First-principles data

Compound	Space group	Case	observed	Functional	Remark	Electron band mass [m_0]
Ra₄SrO₅	No. 87	-	-	HSE06	doubtful	0.51
FrCdCl₃	No. 221	-	-	r2SCAN	-	0.27
Ca₂ZnTe₃	No. 164	-	-	LDA	-	0.33
ZnIn₂GeO₆	No. 146	-	-	rMS-RPBEl	-	0.18
MgGe₂S₂Se	No. 71	-	-	PBEsol	-	0.17
La₄N₂O₃	No. 12	-	-	r²SCAN+D3(BJ)-ATM	-	1.02
SrV₂PdSe₈	No. 147	-	-	r2SCAN	-	0.58
LiCuAl2O4	R-3m	1 + 1 superlattice	-	r2SCAN	-	0.57
K₂PBr₅	No. 5	-	-	r2SCAN	doubtful	0.85
CuInSe₂	No. 121	-	CuInSe2 (I-42d): electron mass 0.09 m_e (approximate)	PBEsol	-	0.22
Ca₂Ga₂Se₅	No. 164	-	-	r²SCAN+D3(BJ)	-	0.14
CsKS	No. 129	-	-	PBEsol	-	0.30
Pb3GeS4	R-3m	-	-	BEEF-vdW	doubtful	0.17
SrCdO2	R-3m	-	-	PBEsol	-	0.26
TlAlSSe	No. 6	-	-	r²SCAN+D3(BJ)	-	0.30
LaBiAl2O6	R3	-	-	PBEsol	-	0.35
SrHfP2O8	C2/m	-	-	SOGGA	-	1.53
SrPbCdO₂Br₂	No. 8	-	-	HSEsol	-	0.68
SbGaO₂S	No. 99	-	-	PBEsol	-	0.30
SnPb₂SSeTe	No. 38	-	-	PBEsol	-	0.30
BeZn₄STe₄	No. 82	-	-	rMGGAC	doubtful	0.49
Cs₃OI	No. 221	-	-	PBEsol	-	0.30
RbAgMgCl4	I4mm	-	-	r2SCAN	-	0.57
ScAl₂CNO	No. 166	-	-	PBEsol	doubtful: the gap is so narrow that the bands may be inverted	0.54
SrNiO₃	No. 186	-	-	LMBJ	-	2.64
Ag₂CdSiSe₄	No. 121	-	-	HSE06	-	0.14
HfThI₈	No. 119	-	-	PBEsol	-	0.91
Sc4In3N7	R-3m	-	-	PBEsol	-	0.38
Ag₂PbGeS₂Se₂	No. 5	-	-	MGGAC	doubtful	0.48
ScGa2AlN4	P-4m2	-	-	LDA	-	0.30
Ga₂AlBN₄	No. 156	-	-	LDA	-	0.34
B₃Al₂As₄Sb	No. 160	-	-	HSE03	-	0.23